DFT results

| Formula | Space group | Functional | Mean separation ⟨d⟩ between silver and its 12 closest neighbors [Å] |
|---|---|---|---|
| Ag5 Au1 In2 | C222 | GGA-PBEsol | 2.928 |
| Ag3 Ti1 | Imm2 | GGA-PBE | 2.923 |